Computed values

crystal, space group, case, theory, remark, result
ScPt2Ga4, R-3m, -, DFT-PBEsol, -, electronic DOS in a window of about ±0.2 eV centered on the Fermi energy 0.216 states/eV per atom; Voigt–Reuss–Hill shear modulus 42.92 GPa; VRH-averaged elastic modulus E 116.5 GPa; elastic stiffness c11 210.0 GPa; elastic stiffness c12 123.1 GPa; elastic stiffness c13 87.72 GPa
InAl3N3As, "P3m1, no. 156", -, BEEF-vdW, -, electronic DOS in a window of about ±0.2 eV centered on the Fermi energy 0.117 states/eV per atom
K2RuO2F, "P-3m1, no. 164", -, LDA+SOC, -, electronic DOS in a window of about ±0.2 eV centered on the Fermi energy 0.691 states/eV per atom; highest spin moment of any atom 0.316 Bohr magnetons; highest atom-resolved orbital moment mL in absolute value 0.051 Bohr magnetons
MoCu3, P4/mmm, -, BEEF-vdW, -, electronic DOS in a window of about ±0.2 eV centered on the Fermi energy 0.514 states/eV per atom; mean magnitude of the group velocity on the Fermi surface 5.100 10⁵ m/s
PdAuSn4, "P4/mmm, no. 123", -, DFT-PBEsol, -, electronic DOS in a window of about ±0.2 eV centered on the Fermi energy 0.449 states/eV per atom; unscreened plasma energy averaged over polarisation directions 6.551 eV; Drude ħω_p (ab-plane component) 6.428 eV; ωp ∥ c 6.791 eV; orientationally averaged ρλ figure of merit 11.46 10⁻¹⁶ Ω m²; in-plane ρλ product 11.79 10⁻¹⁶ Ω m²
Zr2ReRh, "P4/mmm, no. 123", -, AM05, -, electronic DOS in a window of about ±0.2 eV centered on the Fermi energy 0.294 states/eV per atom
TaAu, "P4/nmm, no. 129", [100] axis strained uniaxially by -2.4%, SCAN, -, electronic DOS in a window of about ±0.2 eV centered on the Fermi energy 0.756 states/eV per atom; mean magnitude of the group velocity on the Fermi surface 5.136 10⁵ m/s
ordered Ta0.5Nb0.5W, "Fm-3m, no. 225", -, DFT-r2SCAN, -, electronic DOS in a window of about ±0.2 eV centered on the Fermi energy 0.704 states/eV per atom; mean magnitude of the group velocity on the Fermi surface 6.938 10⁵ m/s
B19 NbPt, -, [001] axis strained uniaxially by +1.6%, DFT-r2SCAN, -, electronic DOS in a window of about ±0.2 eV centered on the Fermi energy 0.837 states/eV per atom; mean magnitude of the group velocity on the Fermi surface 4.144 10⁵ m/s; strain energy Es 3.941 meV/atom; tension-positive uniaxial stress 4.852 GPa
Ti4VIr3, "I4/mmm, no. 139", -, DFT (LDA), -, electronic DOS in a window of about ±0.2 eV centered on the Fermi energy 0.514 states/eV per atom
Zr4Mo, "I4/m, no. 87", -, HSEsol, -, electronic DOS in a window of about ±0.2 eV centered on the Fermi energy 0.953 states/eV per atom
TaVW2, "P2/m, no. 10", at the lattice parameters of TaNbW2, SG4, -, electronic DOS in a window of about ±0.2 eV centered on the Fermi energy 0.983 states/eV per atom; mean magnitude of the group velocity on the Fermi surface 4.166 10⁵ m/s
TiRuPtCu, Pmmm, -, WC, -, electronic DOS in a window of about ±0.2 eV centered on the Fermi energy 0.957 states/eV per atom; mean magnitude of the group velocity on the Fermi surface 2.580 10⁵ m/s
Ti2WSi2, "P4/mbm, no. 127", -, DFT (LDA), -, electronic DOS in a window of about ±0.2 eV centered on the Fermi energy 0.402 states/eV per atom
Fe4Pd5, I4/mmm, -, PBEsol+SOC, -, electronic DOS in a window of about ±0.2 eV centered on the Fermi energy 1.023 states/eV per atom; highest spin moment of any atom 2.877 Bohr magnetons; highest atom-resolved orbital moment mL in absolute value 0.060 Bohr magnetons
AuCuAl, "Ama2, no. 40", -, DFT-HSE06, -, electronic DOS in a window of about ±0.2 eV centered on the Fermi energy 0.231 states/eV per atom
MgSi4, "I4/m, no. 87", -, DFT-r2SCAN, -, electronic DOS in a window of about ±0.2 eV centered on the Fermi energy 0.340 states/eV per atom; unscreened plasma energy averaged over polarisation directions 9.031 eV; Drude ħω_p (ab-plane component) 8.123 eV; ωp ∥ c 10.62 eV; orientationally averaged ρλ figure of merit 7.914 10⁻¹⁶ Ω m²; in-plane ρλ product 9.200 10⁻¹⁶ Ω m²
Zr2As, P-62m, on the lattice of Ti2As, BEEF-vdW, "doubtful: the average over energy may be far from the value at the Fermi level itself, and can even change the other way", electronic DOS in a window of about ±0.2 eV centered on the Fermi energy 0.677 states/eV per atom
Mo3CuAl2, "Amm2, no. 38", -, DFT-r2SCAN, doubtful: it relaxed to a cell whose proportions differ from the given one's by over 8%, electronic DOS in a window of about ±0.2 eV centered on the Fermi energy 0.733 states/eV per atom; unscreened plasma energy averaged over polarisation directions 3.398 eV; orientationally averaged ρλ figure of merit 14.06 10⁻¹⁶ Ω m²
ordered Hf0.5Zr0.5Au, "P4mm, no. 99", -, LAK, -, electronic DOS in a window of about ±0.2 eV centered on the Fermi energy 0.483 states/eV per atom; mean magnitude of the group velocity on the Fermi surface 4.775 10⁵ m/s
Ti2Pt3, "C2/m, no. 12", -, DFT-HSE06, -, electronic DOS in a window of about ±0.2 eV centered on the Fermi energy 0.624 states/eV per atom
Pd3Ir3GeSi2, "P-6, no. 174", -, LAK, -, electronic DOS in a window of about ±0.2 eV centered on the Fermi energy 0.612 states/eV per atom
cubic BaFeO3, -, at p = 1.5 GPa, DFT-r2SCAN, -, electronic DOS in a window of about ±0.2 eV centered on the Fermi energy 0.123 states/eV per atom; spin polarization around the Fermi energy 73.76 %; highest spin moment of any atom 3.392 Bohr magnetons
ordered NbW0.5Mo0.5, "Fm-3m, no. 225", -, DFT-r2SCAN, -, electronic DOS in a window of about ±0.2 eV centered on the Fermi energy 0.584 states/eV per atom; mean magnitude of the group velocity on the Fermi surface 8.079 10⁵ m/s
full-Heusler MnFe2Si, -, -, DFT (LDA), -, electronic DOS in a window of about ±0.2 eV centered on the Fermi energy 0.982 states/eV per atom; mean magnitude of the group velocity on the Fermi surface 1.378 10⁵ m/s; spin polarization around the Fermi energy 97.74 %; highest spin moment of any atom 2.777 Bohr magnetons
SrZrPd2, "P4/mmm, no. 123", -, rSCAN, -, electronic DOS in a window of about ±0.2 eV centered on the Fermi energy 0.618 states/eV per atom
SrLaPd2Sb2, "P-3m1, no. 164", -, DFT-HSE06, -, electronic DOS in a window of about ±0.2 eV centered on the Fermi energy 0.248 states/eV per atom
CrB-type YGe, -, -, DFT-r2SCAN, -, electronic DOS in a window of about ±0.2 eV centered on the Fermi energy 0.457 states/eV per atom; mean magnitude of the group velocity on the Fermi surface 4.960 10⁵ m/s
V2Rh3, "Immm, no. 71", at p = 12 GPa, r2SCAN+SOC, -, electronic DOS in a window of about ±0.2 eV centered on the Fermi energy 0.933 states/eV per atom
V6NbMo, "Amm2, no. 38", -, DFT-r2SCAN, -, electronic DOS in a window of about ±0.2 eV centered on the Fermi energy 1.482 states/eV per atom
TiMo2Ru, "I4/mmm, no. 139", at the lattice parameters of TiTa2Ru, DFT-HSE06, -, electronic DOS in a window of about ±0.2 eV centered on the Fermi energy 0.350 states/eV per atom
NiZnSi, Pmmm, on the lattice of NiZnGa, DFT (LDA), -, electronic DOS in a window of about ±0.2 eV centered on the Fermi energy 0.450 states/eV per atom; mean magnitude of the group velocity on the Fermi surface 6.249 10⁵ m/s; highest spin moment of any atom 0.000 Bohr magnetons